formula  case  method  remark  result
amorphous 2:2:1 indium-gallium-zinc oxide  Zn atom (bonded to 4 O at 1.98 to 2.09 Å), quenched structure 8, no defects  HSE06 on r2SCAN geometries  such values missed their lab check; a learned potential made the glass  quadrupole coupling C_Q of ⁶⁷Zn 17.1 MHz
amorphous 4:2:3 indium-gallium-zinc oxide  Zn atom (bonded to 5 O; to 4 O without the defect; 2.46 Å from the defect) at interstitial H (charge +1; as a hydroxyl; nearest metals Zn at 2.5 Å, Zn at 2.5 Å, In at 2.5 Å, Ga at 2.8 Å and Ga at 2.8 Å)  r2SCAN  such values missed their lab check; a learned potential made the glass  quadrupole coupling C_Q of ⁶⁷Zn -12.7 MHz; field-gradient asymmetry η 0.38
am-InGaZnO<sub>4</sub>  Zn atom (with a share of the trapped electrons; neighbours O at 1.94, 2.02 and 2.11 Å; nearest metal Ga at 2.58 Å; 1.56 Å from the defect) at an O vacancy holding one H (charge -1; as H on metal; the missing O was bonded to 1 In and 2 Ga; nearest metals Ga at 1.5 Å, Zn at 1.6 Å, Zn at 2.3 Å, Ga at 2.5 Å and Ga at 3.0 Å)  r2SCAN  such values missed their lab check; a learned potential made the glass; metals trap two of the electrons, and in HSE06 such forms are almost never as stable as charge +1  quadrupole coupling C_Q of ⁶⁷Zn -15.3 MHz; field-gradient asymmetry η 0.83
non-crystalline In-Zn oxide of metal composition In:Zn = 1:3  Zn atom (bonded to 4 O; 3.88 Å from the defect) (the lower in coupling of 2 such) at an O vacancy (charge 0; the missing O was bonded to 1 In and 3 Zn; nearest metals Zn at 1.4 Å, Zn at 1.8 Å, In at 2.0 Å, Zn at 2.5 Å and Zn at 3.1 Å)  HSE06 on r2SCAN geometries  such values missed their lab check; a learned potential made the glass; the structure isn't a minimum in HSE06  quadrupole coupling C_Q of ⁶⁷Zn -22.6 MHz
non-crystalline In-Zn oxide of metal composition In:Zn = 1:1  Zn atom (bonded to 3 O and 1 H; to 4 O without the defect; 1.78 Å from the defect) at an O vacancy holding one H (charge -1; as H on metal; the missing O was bonded to 2 In and 1 Zn; nearest metals In at 1.6 Å, In at 1.8 Å, Zn at 2.3 Å, In at 3.2 Å and In at 3.3 Å)  r2SCAN  such values missed their lab check; a learned potential made the glass; the structure isn't a minimum in HSE06; it may ionize in a larger cell; metals trap two of the electrons, and in HSE06 such forms are almost never as stable as charge +1  quadrupole coupling C_Q of ⁶⁷Zn 29.8 MHz; field-gradient asymmetry η 0.62
amorphous 2:1:1 indium-gallium-zinc oxide  Zn atom (bonded to 4 O at 1.96 to 2.06 Å), quenched structure 7, no defects  HSE06 on r2SCAN geometries  such values missed their lab check; a learned potential made the glass  quadrupole coupling C_Q of ⁶⁷Zn -19.6 MHz
amorphous 1:1:2 indium-gallium-zinc oxide  Zn atom (bonded to 4 O; 3.29 Å from the defect) at an O vacancy holding two H (charge 0; as two H on metals; the missing O was bonded to 2 In and 2 Zn; nearest metals Zn at 2.1 Å, Zn at 2.2 Å, In at 2.2 Å, In at 2.5 Å and Zn at 3.5 Å)  r2SCAN  such values missed their lab check; a learned potential made the glass; the sign means little, as η is near 1  quadrupole coupling C_Q of ⁶⁷Zn -31.3 MHz; field-gradient asymmetry η 0.97
non-crystalline In-Zn oxide of metal composition In:Zn = 1:2  Zn atom (with a share of the trapped electrons; neighbours O at 1.92, 1.96 and 2.02 Å; nearest metal In at 2.67 Å; 1.98 Å from the defect) at an O vacancy (charge 0; the missing O was bonded to 2 In and 2 Zn; nearest metals In at 2.0 Å, Zn at 2.0 Å, Zn at 2.1 Å, In at 2.4 Å and Zn at 3.4 Å)  HSE06 on r2SCAN geometries  such values missed their lab check; a learned potential made the glass; it may ionize in a larger cell; the sign means little, as η is near 1  quadrupole coupling C_Q of ⁶⁷Zn -27.9 MHz; field-gradient asymmetry η 0.90
amorphous 1:2:1 indium-gallium-zinc oxide  Zn atom (bonded to 4 O; 3.80 Å from the defect) at an O vacancy holding two H (charge +2; as one H on metal and a hydroxyl; the missing O was bonded to 1 In, 2 Ga and 1 Zn; nearest metals Ga at 1.7 Å, Ga at 2.2 Å, In at 2.4 Å, Zn at 2.5 Å and Zn at 3.6 Å)  HSE06 on r2SCAN geometries  such values missed their lab check; a learned potential made the glass; the sign means little, as η is near 1  quadrupole coupling C_Q of ⁶⁷Zn 17.0 MHz
amorphous 1:3:6 indium-gallium-zinc oxide  Zn atom (bonded to 4 O; 3.15 Å from the defect) at an O vacancy holding one H (charge -1; as H on metal; the missing O was bonded to 1 In and 2 Zn; nearest metals Zn at 1.8 Å, In at 2.1 Å, Zn at 2.8 Å, Zn at 2.8 Å and Zn at 3.0 Å)  r2SCAN  such values missed their lab check; a learned potential made the glass; it may ionize in a larger cell; metals trap two of the electrons, and in HSE06 such forms are almost never as stable as charge +1  quadrupole coupling C_Q of ⁶⁷Zn 22.2 MHz; field-gradient asymmetry η 0.65
amorphous In-Ga-Zn oxide (In:Ga:Zn = 3:2:1)  Zn atom (bonded to 5 O at 1.97 to 2.47 Å), defect-free, quenched sample 2  r2SCAN  such values missed their lab check; a learned potential made the glass  quadrupole coupling C_Q of ⁶⁷Zn 13.9 MHz; field-gradient asymmetry η 0.52
amorphous 3:1:2 indium-gallium-zinc oxide  Zn atom (bonded to 4 O; 3.30 Å from the defect) at interstitial H (charge -1; as H on metal; nearest metals Ga at 1.6 Å, Zn at 2.1 Å, In at 3.1 Å, Zn at 3.2 Å and In at 3.3 Å)  LAK on r2SCAN geometries  such values missed their lab check; a learned potential made the glass; usually not the lowest form at this charge; includes a lasting rearrangement of the glass  quadrupole coupling C_Q of ⁶⁷Zn -7.5 MHz
amorphous 2:1:2 indium-gallium-zinc oxide  Zn atom (bonded to 4 O; 2.77 Å from the defect) at interstitial H (charge -1; as a hydroxyl; nearest metals Zn at 2.3 Å, Ga at 2.5 Å, Ga at 2.5 Å, Zn at 2.6 Å and Zn at 2.8 Å)  HSE06 on r2SCAN geometries  such values missed their lab check; a learned potential made the glass; metals trap two of the electrons, and in HSE06 such forms are almost never as stable as charge +1  quadrupole coupling C_Q of ⁶⁷Zn 30.1 MHz
amorphous 1:1:4 indium-gallium-zinc oxide  Zn atom (bonded to 5 O; 3.20 Å from the defect) at an O vacancy (charge 0; the missing O was bonded to 4 Zn; nearest metals Zn at 1.5 Å, Zn at 1.8 Å, Zn at 1.9 Å, Zn at 3.2 Å and Zn at 3.3 Å)  r2SCAN  such values missed their lab check; a learned potential made the glass  quadrupole coupling C_Q of ⁶⁷Zn -3.7 MHz; field-gradient asymmetry η 0.45
non-crystalline Ga-Zn oxide of metal composition Ga:Zn = 1:5  Zn atom (bonded to 4 O; 3.35 Å from the defect) at an O vacancy holding one H (charge -1; as H on metal; the missing O was bonded to 4 Zn; nearest metals Zn at 1.4 Å, Zn at 1.6 Å, Zn at 1.8 Å, Zn at 2.2 Å and Zn at 3.6 Å)  r2SCAN  such values missed their lab check; a learned potential made the glass; metals trap two of the electrons, and in HSE06 such forms are almost never as stable as charge +1  quadrupole coupling C_Q of ⁶⁷Zn 30.8 MHz; field-gradient asymmetry η 0.17
amorphous In-Ga-Zn oxide (In:Ga:Zn = 2:1:3)  Zn atom (bonded to 5 O; 2.49 Å from the defect) at interstitial H (charge +1; as a hydroxyl; nearest metals In at 2.3 Å, Zn at 2.5 Å, In at 2.6 Å, Zn at 3.0 Å and In at 3.1 Å)  r2SCAN  such values missed their lab check; a learned potential made the glass  quadrupole coupling C_Q of ⁶⁷Zn -17.1 MHz; field-gradient asymmetry η 0.73
amorphous 5:1:6 indium-gallium-zinc oxide  Zn atom (bonded to 4 O; 1.90 Å from the defect) at an O vacancy holding one H (charge -1; as H on metal; the missing O was bonded to 1 In, 1 Ga and 2 Zn; nearest metals Zn at 1.9 Å, Ga at 1.9 Å, In at 2.2 Å, Zn at 2.3 Å and Zn at 3.4 Å)  HSE06 on r2SCAN geometries  such values missed their lab check; a learned potential made the glass; it may ionize in a larger cell; metals trap two of the electrons, and in HSE06 such forms are almost never as stable as charge +1; the sign means little, as η is near 1  quadrupole coupling C_Q of ⁶⁷Zn 35.7 MHz